- TiN (titanium nitride) [#225], Ir interstitial defect: r2SCAN meta-GGA Bader charge on Ir 0.00 e, local magnetic moment on Ir 0 Bohr magnetons, V_rel 26.6 Å³, minimum Ir-N distance 1.95 angstrom, minimum Ir-Ti distance 2.14 angstrom
- single Ir impurity in organosilicate low-k glass (SiCOH) with one methyl group for each three Si, charge q = +1, average of all cells: r2SCAN meta-GGA (remark: the glass is a bond-switching model) Bader charge of Ir at the start of migration 0.04 e, total spin moment at the initial state (IS) of the hop 0.0 Bohr magnetons, nearest-neighbour distance of Ir in the initial state of migration 1.54 angstrom, E_strain(IS) of the amorphous host, migration 8.71 eV